{"compound": "CaFe2In3", "space_group": "Cmcm", "method": "r²SCAN", "net magnetization [Bohr magnetons per atom]": 0.00}